* initially bare TiN(100), after 5.6 exchanges per nm² of N for O, one impact of a neutral 25 eV Ar atom, incident along the normal, on a line that passes 1.02 Å from O at the top and 1.35 Å from Ti 0.2 Å below the top, slab at 0 K, depths below the host's highest atom, negative above it: r2SCAN molecular dynamics (remark: one trajectory, not a mean) projectile depth in the 1.2 fs snapshot -3.82 angstrom, projectile depth in the 7.1 fs snapshot -3.17 angstrom, projectile depth in the 13 fs snapshot -2.52 angstrom, projectile depth in the 18.9 fs snapshot -1.88 angstrom, projectile depth in the 26.3 fs snapshot -1.16 angstrom, projectile depth in the 31.9 fs snapshot -0.76 angstrom
* dimerized Si(100) (2×1) with a single Br chemisorbed on every dimer atom, one impact of a neutral 25 eV Kr atom, incident along the surface normal, on a trajectory passing 0.93 Å from the Br atom 2.1 Å above the top and 0.70 Å from the Si atom at the top, substrate at 0 K, depth measured down from the topmost host atom, negative above it: r2SCAN molecular dynamics (remark: one trajectory, not a mean) projectile depth in the 69.5 fs snapshot -2.63 angstrom, projectile depth in the 106.9 fs snapshot -2.02 angstrom, projectile depth in the 190.9 fs snapshot -1.60 angstrom, projectile depth in the 307.9 fs snapshot -3.06 angstrom, projectile depth in the 373.9 fs snapshot -4.32 angstrom
* trimethylsilylated amorphous SiO₂ (2.1 OSiMe3 and 2.1 OH per nm²), one impact of a neutral 50 eV Ar atom, θ = 0°, aim point 0.1 Å from the topmost Si atom, impact parameters 1.55 Å to H at 1.8 Å above the top and 1.67 Å to H at 1.9 Å above the top, T = 0 K, depth positive below the host's topmost atom and negative above: r2SCAN molecular dynamics (remark: one trajectory, not a mean; a learned potential made the glass) projectile depth in the 0.8 fs snapshot -4.37 angstrom, projectile depth in the 5 fs snapshot -3.72 angstrom, projectile depth in the 9.2 fs snapshot -3.07 angstrom, projectile depth in the 13.4 fs snapshot -2.43 angstrom, projectile depth in the 17.8 fs snapshot -1.81 angstrom, projectile depth in the 23.5 fs snapshot -1.19 angstrom
* β-Si3N4(0001) with 6.0 NH2 and 6.0 NH per nm², after 4.0 exchanges per nm² of NH2 for Cl, one impact of a neutral 25 eV Ar atom, incident along the normal, aimed at a point 0.1 Å from the highest Si atom, on a line that passes 0.53 Å from H 0.8 Å above the top and 0.93 Å from N at the top, slab at 0 K, depths below the host's highest atom, negative above it: r2SCAN molecular dynamics (remark: one trajectory, not a mean) projectile depth in the 1.2 fs snapshot -3.73 angstrom, projectile depth in the 7.1 fs snapshot -3.08 angstrom, projectile depth in the 13 fs snapshot -2.43 angstrom, projectile depth in the 18.9 fs snapshot -1.81 angstrom, projectile depth in the 24.8 fs snapshot -1.28 angstrom, projectile depth in the 26.3 fs snapshot -1.16 angstrom